First-principles data

amorphous MoO3 with an OH density of 4.1 nm⁻², as a model of native Mo oxide, tricarbonyl(trimethylenemethane)ruthenium adsorbed on a full inhibitor layer of butylphosphonic acid (bound by BuPO3H2 + OH* → PC4H10O3* + H2O; 3.4 per nm²), less one molecule per cell,, in-plane cell area 1.46 nm² / transition-state theory on r²SCAN+rVV10 (remark: not checked against measurements; a structure isn't fully relaxed; one patch of a glass that a learned potential made; the reference layer relaxed to a lower form; with estimated vibrations) / Arrhenius activation energy Ea,des for desorption of the intact molecule, T = 250 °C: 0.50 eV / log10(ν_des / s⁻¹) for desorption of the intact molecule at 250 °C: 17.6 / lg(k_des/s⁻¹), molecular desorption, T = 150 °C: 11.6 / lg(k_des/s⁻¹), molecular desorption, T = 250 °C: 12.7
amorphous Al2O3 with 7.2 F per nm², MoCl5 adsorbed, 1.11 nm² cell / transition-state theory on r²SCAN+rVV10 (remark: not checked against measurements; includes a rearrangement of the surface; one patch of a glass that a learned potential made; the adsorbed molecule has a nearly broken bond; the slab has a lower form) / Arrhenius activation energy Ea,des for desorption of the intact molecule, T = 250 °C: 1.50 eV / log10(ν_des / s⁻¹) for desorption of the intact molecule at 250 °C: 17.7 / lg(k_des/s⁻¹), molecular desorption, T = 150 °C: -0.1 / lg(k_des/s⁻¹), molecular desorption, T = 250 °C: 3.3 / lg(k_des/s⁻¹), molecular desorption, T = 350 °C: 5.6 / lg(k_des/s⁻¹), molecular desorption, T = 450 °C: 7.3
amorphous HfO2 with 6.7 OH per nm², (cyclopentadienyl)tris(dimethylamido)zirconium adsorbed on a full inhibitor layer of butanethiol (bound by BuSH + OH* → C4H9S* + H2O; 3.3 per nm²), 1.19 nm² cell / transition-state theory on r²SCAN+rVV10 (remark: not checked against measurements; one patch of a glass that a learned potential made; with estimated vibrations) / Arrhenius activation energy Ea,des for desorption of the intact molecule, T = 250 °C: 0.69 eV / log10(ν_des / s⁻¹) for desorption of the intact molecule at 250 °C: 19.0 / lg(k_des/s⁻¹), molecular desorption, T = 150 °C: 10.7 / lg(k_des/s⁻¹), molecular desorption, T = 250 °C: 12.3
bare W(110), dichlorobis(cyclopentadienyl)hafnium adsorbed on a full inhibitor layer of aniline (bound by aniline → C6H6N* + ½ H2; 2.7 per nm²), 1.48 nm² cell / transition-state theory on rev-vdW-DF2//r²SCAN+rVV10 (remark: not checked against measurements; with estimated vibrations) / Arrhenius activation energy Ea,des for desorption of the intact molecule, T = 250 °C: 0.67 eV / lg(k_des/s⁻¹), molecular desorption, T = 150 °C: 9.6 / lg(k_des/s⁻¹), molecular desorption, T = 250 °C: 11.2 / lg(k_des/s⁻¹), molecular desorption, T = 350 °C: 12.2
Ru (10-10), bare, bis(ethylcyclopentadienyl)ruthenium adsorbed, in-plane cell area 0.92 nm² / transition-state theory on optB88-vdW//r²SCAN+rVV10 (remark: not checked against measurements; crowded by its periodic images; its electronic state is in doubt; r2SCAN+rVV10's magnetism here may be an artefact; the adsorbed molecule has a nearly broken bond) / Arrhenius activation energy Ea,des for desorption of the intact molecule, T = 250 °C: 3.57 eV / lg(k_des/s⁻¹), molecular desorption, T = 150 °C: -24.8 / lg(k_des/s⁻¹), molecular desorption, T = 250 °C: -16.6 / lg(k_des/s⁻¹), molecular desorption, T = 350 °C: -11.1 / lg(k_des/s⁻¹), molecular desorption, T = 450 °C: -7.2
amorphous SiO2 with 4.1 OH per nm², dicarbonyl(cyclopentadienyl)cobalt adsorbed on a full inhibitor layer of bis(dimethylamino)dimethylsilane (bound by SiMe2(NMe2)2 + H* → SiC4H12N* + C2H7N; 2.1 per nm²), 1.45 nm² cell / transition-state theory on r²SCAN+rVV10 (remark: not checked against measurements; one patch of a glass that a learned potential made; the slab has a lower form; with estimated vibrations) / Arrhenius activation energy Ea,des for desorption of the intact molecule, T = 250 °C: 0.54 eV / log10(ν_des / s⁻¹) for desorption of the intact molecule at 250 °C: 17.2 / lg(k_des/s⁻¹), molecular desorption, T = 150 °C: 10.7 / lg(k_des/s⁻¹), molecular desorption, T = 250 °C: 11.9 / lg(k_des/s⁻¹), molecular desorption, T = 350 °C: 12.8
bare Cu(111), RuO4 adsorbed on a full inhibitor layer of octylphosphonic acid (bound by OctPO3H2 → PC8H18O3* + ½ H2; 5.4 per nm²), less one molecule per cell,, 1.48 nm² cell / transition-state theory on optB88-vdW//r²SCAN+rVV10 (remark: not checked against measurements; it binds more strongly between the inhibitors; the reference layer relaxed to a lower form; with estimated vibrations) / Arrhenius activation energy Ea,des for desorption of the intact molecule, T = 250 °C: 0.46 eV / lg(k_des/s⁻¹), molecular desorption, T = 150 °C: 9.9 / lg(k_des/s⁻¹), molecular desorption, T = 250 °C: 11.0 / lg(k_des/s⁻¹), molecular desorption, T = 350 °C: 11.7
bare TiN(100), RuO4 adsorbed on a full inhibitor layer of butyltrihydroxysilane (bound by Si(nBu)(OH)3 → SiC4H11O3* + ½ H2; 5.6 per nm²), 1.78 nm² cell / transition-state theory on optB88-vdW//r²SCAN+rVV10 (remark: not checked against measurements; with estimated vibrations) / Arrhenius activation energy Ea,des for desorption of the intact molecule, T = 250 °C: 0.52 eV / lg(k_des/s⁻¹), molecular desorption, T = 150 °C: 9.2 / lg(k_des/s⁻¹), molecular desorption, T = 250 °C: 10.4 / lg(k_des/s⁻¹), molecular desorption, T = 350 °C: 11.2